Computed values

DFT-r2SCAN gives Li3AgI4 (#7) a conduction-band effective mass of 0.34 m_0.

r2SCAN+D3(BJ) gives Mg2In2Se3Te2 (#164) (lattice parameters set to Mg2In2S3Te2 values) a conduction-band effective mass of 0.27 m_0.

DFT (LDA) gives C5H5ClIP (#11) (remark: doubtful) a conduction-band effective mass of 2.18 m_0.

DFT-PBEsol gives YBiO4 (#141) a conduction-band effective mass of 0.22 m_0.

mTASK predicts that layered LiNbO2 (+3% [1-100] uniaxial strain) has a conduction-band effective mass of 1.11 m_0.

DFT-r2SCAN gives AgCuAl2S4 (I-42m) (at 5 GPa) a conduction-band effective mass of 0.26 m_0.

DFT-r2SCAN predicts that ordered RbMg0.5Cd0.5F3 (#225) has a conduction-band effective mass of 0.55 m_0.

DFT-PBEsol predicts that CsOsF6 (#166) has a conduction-band effective mass of 4.89 m_0.

DFT-PBEsol gives MgNi2O3 (C2/m) (remark: doubtful) a conduction-band effective mass of 1.09 m_0.

r2SCAN+D4 gives Sr2AuP (#160) (lattice parameters set to Ba2AuP values) a conduction-band effective mass of 0.46 m_0.

MS0 gives wurtzite MgTe (#186) (-1.5% [11-20] uniaxial strain) a conduction-band effective mass of 0.20 m_0.

DFT-PBEsol predicts that AgAuZnSiS4 (#82) ((001) biaxial strain, ε = +1%) has a conduction-band effective mass of 0.15 m_0.

DFT-r2SCAN gives 8H-ZnS (P63mc) (-2.4% biaxial strain in the (11-20) plane) a conduction-band effective mass of 0.20 m_0. When unstrained ZnS (phase not stated) is measured, the electron mass is 0.27 m_e (300 K, zincblende and wurtzite not distinguished).

DFT-PBEsol predicts that GeSi5 (#21) ((001) biaxial strain, ε = +1.5%) (remark: doubtful: the gap is so narrow that the bands may be inverted) has a conduction-band effective mass of 0.26 m_0.

GAM predicts that N (P-1) has a conduction-band effective mass of 1.36 m_0.

TASK gives ThRhSb (#216) a conduction-band effective mass of 0.38 m_0.

r2SCAN+D3(BJ) gives Sb2O3 (P21/m) a conduction-band effective mass of 1.54 m_0.

TASK predicts that KMnBiCl6 (#149) (remark: doubtful) has a conduction-band effective mass of 2.16 m_0.

HLE17 gives ZrTeBrI (R3m) (remark: doubtful) a conduction-band effective mass of 2.30 m_0.

r2SCAN+rVV10 gives AlB2N3 (#8) a conduction-band effective mass of 0.96 m_0.

r2SCAN+D3(BJ) predicts that Sc2S2Se (#166) has a conduction-band effective mass of 0.82 m_0.

DFT-PBEsol predicts that ordered Hg0.5Mg0.5Te (#156) (remark: doubtful: the gap is so narrow that the bands may be inverted) has a conduction-band effective mass of 0.04 m_0.

DFT (LDA) gives TaVO5 (#26) ((001) biaxial strain, ε = +1.5%) a conduction-band effective mass of 1.53 m_0.

r2SCAN+rVV10 gives Pb2SnZr3O9 (#123) (lattice parameters set to Pb2SnTi3O9 values) (remark: doubtful) a conduction-band effective mass of 0.25 m_0.

PBEsol+D3 predicts that C26H12F6N2S4 (#2) (remark: doubtful) has a conduction-band effective mass of 7.58 m_0.

DFT (LDA) gives BaSnF6 (#225) a conduction-band effective mass of 0.72 m_0.

DFT-r2SCAN predicts that InNiGaF6 (P312) has a conduction-band effective mass of 3.63 m_0.

mTASK gives NaAlTe2 (#164) a conduction-band effective mass of 0.35 m_0.

DFT (LDA) gives GeAsS3 (#12) a conduction-band effective mass of 0.45 m_0.

rVV10 gives C5H10N2O7P2 (#2) (pressurized to 6 GPa) a conduction-band effective mass of 3.38 m_0.

BEEF-vdW gives C6Br6 (#14) a conduction-band effective mass of 0.66 m_0.

rev-vdW-DF2 gives trigonal Se (P3121) (+4.5% uniaxial strain along [11-20]) a conduction-band effective mass of 0.13 m_0.